First-principles data

Within r²SCAN, substitutional P on the Sc sublattice at the L12 Al3Sc Σ11[1-10](113) STGB (area per solute atom of 1.11 nm²) (remark: not checked against measurements; the solute relaxes over 1 Å off that site) is found to have a segregation energy at the most stable site, relative to a substitutional site in bulk Al3Sc (negative = favorable segregation) of -1.54 eV.